Ag1 F7 Sb1 in Pnma | r²SCAN | number of 4d electrons per silver atom in filled states: 9.3 | centroid of the occupied Ag 4d PDOS (E_VBM = 0): -1.81 eV | number of 5s electrons per antimony atom in filled states: 0.6 | centroid of the occupied Sb 5s PDOS (E_VBM = 0): -8.04 eV | number of 5p electrons per antimony atom in filled states: 0.8 | centroid of the occupied Sb 5p PDOS (E_VBM = 0): -4.84 eV